an extra Y atom in hydrogenated amorphous silicon nitride (SiN:H) with 20% H (charge +2, mean over cells' lowest sites) was studied in DFT (r2SCAN) (remark: the glass is a bond-switching model; charge or spin leaves the guest in some cells), where its Y Bader charge equals 2.17 e and its net spin magnetization equals 1 μ_B.
Y interstitial in a-Si3N4 (total cell charge 0, mean over cells of the lowest-energy site) was studied in DFT (r2SCAN) (remark: a learned potential made the glass; the guest binds to a flaw of the glass in some cells; an electronic state is unsure; charge or spin leaves the guest in some cells), where its Y Bader charge equals 1.98 e and its net spin magnetization equals 1 μ_B.
Within r2SCAN (VASP), Y on Al's site at the intrinsic stacking fault on (111) in AlN (space group F-43m) (charge 0) is found to have a net atomic charge of Y from Bader analysis, site nearest the fault plane of 2.0 e, a distance from Y on the site closest to the fault plane to its nearest N neighbor of 2.157 Å, a distance of the Y atom from its nominal position when occupying the site nearest the fault plane of 0.04 Å, a Q_Bader(Y), far from the fault of 1.9 e, a d_min(Y–N) far from the fault of 2.157 Å and an off-site shift Δr(Y) at a site remote from the fault of 0.00 Å.
Within DFT (r2SCAN), Y on Ga's site at the coherent twin boundary on (111) in GaSb (space group F-43m) (a rotation twin, charge 0) is found to have a net atomic charge of Y from Bader analysis, site nearest the fault plane of 1.71 e, a shortest interatomic distance from Y at the site adjacent to the fault plane (closest site) of 2.925 Å, a Q_Bader(Y), far from the fault of 1.71 e, a shortest interatomic distance to Y at a site far from the fault of 2.929 Å and a relaxation volume Ω_rel in the bulk-like region distant from the fault of 26.3 Å^3.
Within r2SCAN+rVV10, single Y atom on freestanding monolayer 1H-MoS2 with one Mo and three adjacent S atoms removed from the upper face (in its adsorbed configuration, reached from the upper face) is found to have an Y Bader charge of 1.72 e, a Hirshfeld atomic spin moment, Y of 0.11 μ_B, a net spin magnetization of 1 μ_B, a shortest yttrium–sulfur distance of 2.54 Å and a shortest yttrium–molybdenum distance of 2.96 Å.
Within r2SCAN (VASP), Y_Au at the ISF on the (111) plane in cubic Au (space group No. 225) is found to have a net atomic charge of Y from Bader analysis, site nearest the fault plane of 1.8 e, a distance from Y on the site closest to the fault plane to its nearest Au neighbor of 2.955 Å, a distance of the Y atom from its nominal position when occupying the site nearest the fault plane of 0.02 Å, a Q_Bader(Y), far from the fault of 1.8 e, a d_min(Y–Au) far from the fault of 2.950 Å and an off-site shift Δr(Y) at a site remote from the fault of 0.00 Å.
an extra Y atom in amorphous Ta2N (relaxed from the largest voids, mean over sites) was studied in DFT (r2SCAN) (remark: a learned potential made the glass), where its QTAIM charge of Y at the equilibrium position equals 1.59 e, its Bader volume of Y at its equilibrium site equals 13.2 Å^3, its magnetic moment on Y at its relaxed site equals 0.0 μ_B and its distance from Y to its nearest neighbor at rest equals 2.27 Å.
Within r2SCAN+rVV10, one Y atom on free-standing monolayer h-BN with a single B vacancy whose 3 rim atoms are replaced by O (at the relaxed adatom position) is found to have an Y Bader charge of 0.63 e, a Hirshfeld atomic spin moment, Y of 0.45 μ_B, a net spin magnetization of 1 μ_B, a shortest yttrium–oxygen distance of 2.36 Å and a shortest yttrium–boron distance of 2.69 Å.
Within DFT (r2SCAN), Y interstitial in a-SiO2 (total cell charge +1, mean over cells of the lowest-energy site) (remark: a learned potential made the glass) is found to have an Y Bader charge of 2.28 e and a net spin magnetization of 0 μ_B.
Within DFT (r2SCAN), the O self-interstitial (O_{i}) in cubic Y2O3 (charge 0, atom: Y with 7 O at 2.21 to 2.36 Å, 2.2 Å from the defect) is found to have an Y Bader charge q (ground state) of 2.19 e and a Bader charge difference Δq of Y (defective minus pristine crystal) of -0.01 e.
A Y atom (in Cl3H2HfO2Y; bonded to 2 O, and to 4 O of the surface) of the adsorbed product of the step Y-O-H* + HfCl4 → Y-O-HfCl3* + HCl (earlier: YCp3 binds at O-H and loses Cp as CpH, then H2O replaces the grafted group's Cp with OH, releasing CpH (twice)) on silanol-terminated SiO2 (α-cristobalite, (101) face) with 4.9 single ≡Si–OH sites per nm² (coverage = 0.61/nm2) was studied in r2SCAN on r2SCAN+rVV10 geometries (remark: one OH had gained or lost an atom beforehand, which the equation doesn't show; the product may have lower forms), where its ground-state q_Bader(Y) equals 2.29 e, its Bader charge of Y with the core hole (hole charge included) equals 2.64 e and its core-hole-induced increase in the adsorbate's Bader electron count (overestimates CT) equals 0.40.
Within r2SCAN on r2SCAN+rVV10 geometries, a Y atom (bonded to 15 C) of gaseous tris(cyclopentadienyl)yttrium (YCp3) (free molecule) is found to have a ground-state q_Bader(Y) of 1.94 e and a Bader charge of Y with the core hole (hole charge included) of 1.99 e.
single Y atom on suspended single-layer 1H-WS2 with one V_S in the top face (in its adsorbed configuration, reached from the upper face) was studied in r2SCAN+rVV10, where its Y Bader charge equals 1.58 e, its Hirshfeld atomic spin moment, Y equals 0.24 μ_B, its net spin magnetization equals 1 μ_B, its shortest yttrium–tungsten distance equals 2.90 Å and its shortest yttrium–sulfur distance equals 2.92 Å.
Within r2SCAN+rVV10, one Y atom on free-standing graphene with a six-atom hole (one ring) (where it lands) is found to have an Y Bader charge of 2.08 e, a Hirshfeld atomic spin moment, Y of 0.00 μ_B, a net spin magnetization of 0 μ_B and a shortest yttrium–carbon distance of 2.78 Å.
Within DFT (r2SCAN), Y_Ga at the ISF on the (111) plane in cubic GaN (space group No. 216) (defect charge of 0) is found to have a net atomic charge of Y from Bader analysis, site nearest the fault plane of 2.00 e, a shortest interatomic distance from Y at the site adjacent to the fault plane (closest site) of 2.179 Å, a Q_Bader(Y), far from the fault of 1.98 e, a shortest interatomic distance to Y at a site far from the fault of 2.176 Å and a relaxation volume Ω_rel in the bulk-like region distant from the fault of 11.6 Å^3.
Within DFT (r2SCAN), cleavage along a (111) plane doped with Y at Cu sites in cubic Cu (space group No. 225) (Γ_Y = 4.52 nm⁻² (1 per 4 primitive 2D cells), cell charge q = 0, cut between atomic planes spaced by 2.06 Å, post-cleavage state with Y on the geometry-optimized surface) is found to have a net Bader charge of yttrium of 1.55 e, a closest Y-Cu contact of 2.771 Å and a signed perpendicular distance Δz of Y above the outermost atom of the host of 1.14 Å.